formula; functional; remark; result
Nb₃Zr on top of ZrO₂; r²SCAN; "a learned potential made the glass; this method failed a lab check: effective work function on HfO₂"; WF_eff 3.768 eV
Sb-doped Pt at 900 K; r²SCAN; -; "solute segregation energy at the strongest trapping site -0.933 eV; ΔV per solute atom 4.456 Å3"